Calculated properties

CdAl4SbAs3Se in Pm | B1WC (remark: doubtful: it includes the strain energy of another functional's geometry) | energy of mixing from CdAl4As4Se and CdAl4Sb4Se in the R3m structure 13.63 meV/atom